Simulation summary

Q: What does r2SCAN meta-GGA give for MoMn3Se4 (P-43m) (on the lattice of MoMn3Te4) (remark: doubtful)?
A: The DOS near E<sub>F</sub> (about ±0.2 eV) is 0.750 states/eV per atom, the DOS spin polarization near E<sub>F</sub> is -100 % and the highest spin moment of any atom is 4.231 Bohr magnetons.